LDA gives ilmenite-type ZnSnO$_3$ (space group R$\bar{3}$, no. 148) a formation energy of -1.87 eV per atom. PBEsol gives Mn₃AgN (space group P-4m2, No. 115) (remark: doubtful: it includes the strain energy of another functional's geometry) a formation energy of -0.14 eV per atom. r2SCAN gives trigonal CoPt$_2$Ni$_2$Si$_4$ (space group P3m1, no. 156) (remark: doubtful: it includes the strain energy of another functional's geometry) a formation energy of -0.30 eV per atom. PBEsol predicts that tetragonal Nb$_2$S$_5$ (space group I4/mmm, no. 139) has a formation energy of -0.50 eV per atom. PBE predicts that tetragonal HfSnO$_4$ (space group I4$_1$md, no. 109) has a formation energy of -2.50 eV per atom. rev-vdW-DF2 predicts that orthorhombic Ga$_2$NCl (space group Pmn2$_1$, no. 31) has a formation energy of -0.44 eV per atom. LDA predicts that orthorhombic ZrWSi$_4$ (space group F222, no. 22) has a formation energy of -0.47 eV per atom. PBE+U gives tetragonal Tl$_4$MnF$_7$ (space group I$\bar{4}$m2, no. 119) a formation energy of -2.21 eV per atom. PBE predicts that ZrGeTe4 (space group Cmc21) (remark: doubtful: it includes the strain energy of another functional's geometry) has a formation energy of -0.52 eV per atom. PET-OMat-S (machine-learned potential) predicts that tetragonal ZrAgGe (space group I4/mmm, no. 139) has a formation energy of -0.47 eV per atom. PW91 predicts that trigonal VMo$_7$N$_8$ (space group P3m1, no. 156) (remark: doubtful: it includes the strain energy of another functional's geometry) has a formation energy of -0.53 eV per atom. PBE+D3(BJ) predicts that hexagonal NbPCl (space group P$\bar{6}$m2, no. 187) has a formation energy of -0.52 eV per atom.